r2SCAN gives Ti2Pt3Ga in P2/m, monoclinic a resistivity times mean free path along worst axis of 58.4 ×10⁻¹⁶ Ω m².
r2SCAN gives DyCdGa in P-62m, hexagonal a resistivity times mean free path along worst axis of 145 ×10⁻¹⁶ Ω m².